## protonolysis reaction TaCl4F(g) + HF(g) → TaCl3F2(g) + HCl(g)
ωB97M-V//ωB97X-D3(BJ) results
remark: this method missed its lab check on transition metals' reaction enthalpies
298 K reaction enthalpy: -41.2 kJ mol⁻¹
ΔG of reaction at 100 °C and 1 bar: -40.6 kJ mol⁻¹
ΔG of reaction at 200 °C and 1 bar: -40.5 kJ mol⁻¹
ΔG of reaction at 300 °C and 1 bar: -40.4 kJ mol⁻¹
ΔG of reaction at 400 °C and 1 bar: -40.2 kJ mol⁻¹